DFT results

When I₆K₂SbTl [R3, no. 146] is calculated with r²SCAN+rVV10, the average volume per atom is 45 Å^3/atom.